Simulation summary

1. Cu [Fm-3m], constant hydrostatic P = 4 GPa, tension ∥ [111], other σ_ij relaxed, σ and ε referenced to the state under P alone: DFT (r2SCAN) (remark: past the first instability in r2SCAN) separation of the neighboring copper atoms pulled apart most under tensile loading to 12.5% strain 2.703 angstrom, separation of the neighboring copper atoms pulled apart most under tensile loading to 15% strain 2.745 angstrom, separation of the neighboring copper atoms pulled apart most under tensile loading to 17.5% strain 2.787 angstrom, separation of the neighboring copper atoms pulled apart most under tensile loading to 18.1% strain 2.798 angstrom, separation of the neighboring copper atoms pulled apart most under tensile loading to 18.8% strain 2.809 angstrom, separation of the neighboring copper atoms pulled apart most under tensile loading to 20% strain 2.830 angstrom